First-principles data

K$_2$CuPdCl$_6$ [No. 7] by r2SCAN+rVV10 -> formation energy -1.39 eV per atom